Computed values

| formula | space group | case | lab value | functional | result |
|---|---|---|---|---|---|
| LiMgTi₄V₂N₈ | C222, orthorhombic | - | - | DFT-r2SCAN | volume 9.2 Å³ per atom |
| NiPd | P4/nmm | - | - | DFT-r2SCAN | modulus of rigidity 72 GPa; modulus of elasticity 193 GPa |
| vanadium diselenide (VSe₂) | Pnnm, orthorhombic | - | - | r2SCAN+D4 | formation enthalpy -0.82 eV atom⁻¹ |
| VMn₂ | I4/mmm, tetragonal | - | - | DFT-r2SCAN | volumetric mass density 6.37 g/cm³; cohesive energy per atom 3.87 eV atom⁻¹; density of states at the Fermi level 0.475 per eV per atom |
| U2CoIr3 | P63/mmc | - | - | DFT-r2SCAN | volume 17.2 Å³ per atom |
| CsSrBr3 | Pnma | - | - | diffusion Monte Carlo on cohesion (with LDA's fixed nodes, against r2SCAN) | DMC correction to the cohesive energy 0.10 eV atom⁻¹ |
| Re₂TcO₆ | P3̄1m, trigonal | - | - | DFT-HSE06 | calculated band gap 0.76 eV |
| SbSe₂ | C2/m, monoclinic | - | - | r2SCAN+rVV10 | volumetric mass density 5.34 g/cm³; cohesive energy per atom 2.92 eV atom⁻¹ |
| Rb2SrMn4P4 | R-3m | - | - | r2SCAN+rVV10 | formation enthalpy -0.72 eV atom⁻¹ |
| CrMoF₇ | P1̄, triclinic | - | - | r2SCAN+U | volumetric mass density 3.97 g/cm³; energy above the convex hull of competing phases 7 meV/atom |
| Rh₄CdZn₄ | I4mm, tetragonal | - | - | DFT-r2SCAN | K_0 154 GPa |
| FePdSnGeS₄ | P1̄, triclinic | - | - | r2SCAN+rVV10 | max. atomic moment 3.31 Bohr magnetons; saturation magnetization 0.00 T; absolute spin polarisation at the Fermi level 0.00 %; energy of the lowest non-ferromagnetic order relative to the ferromagnetic state -22 meV per magnetic atom |
| Ca₂Cu₃Mn₃Ti₂Tc₆O₂₄ | P1, triclinic | - | - | r2SCAN+U | K_0 214 GPa |
| Ta₆GeBi | P4/mmm, tetragonal | - | - | DFT-r2SCAN | net spin moment 0.00 μB/atom |
| magnesium polonide (MgPo) | P6₃mc, hexagonal | (101̄0) slab | - | DFT-r2SCAN | VBM depth below vacuum 5.70 eV |
| K₂Ag₄S₃ | C2/m, monoclinic | - | - | r2SCAN+rVV10 | calculated band gap 0.34 eV |
| AgSnF₅·H₂O (100) surface | Pc, monoclinic | - | - | DFT-r2SCAN | specific surface energy 0.15 J/m2 |
| LiHg₂GaS₄ | I4̄, tetragonal | - | - | r2SCAN+rVV10 | volume 22.3 Å³ per atom |
| U₂Co₂Al | Immm, orthorhombic | - | U2Co2Al (U3Si2 type, P4/mbm): density = 11.85 g/cm³ (X-ray density) | DFT-r2SCAN | volumetric mass density 12.19 g/cm³; energy above the convex hull of competing phases 116 meV/atom; cohesive energy per atom 4.94 eV atom⁻¹; density of states at the Fermi level 0.98 per eV per atom |
| Y₂Zn₂O₅ | Pbcn, orthorhombic | - | - | DFT-r2SCAN | calculated band gap 2.95 eV |
| Pa₆GaSi | Fm3̄m, cubic | - | - | DFT-r2SCAN | volume 22.3 Å³ per atom |
| Ag₂SnTe₃ | P3̄m1, trigonal | - | - | r2SCAN+rVV10 | net spin moment 0.00 μB/atom |
| CuMgAuO₂ | Amm2, orthorhombic | - | - | DFT-r2SCAN | net spin moment 0.02 μB/atom |
| Ga₅C | P2/m, monoclinic | - | - | DFT-r2SCAN | volume 18.8 Å³ per atom |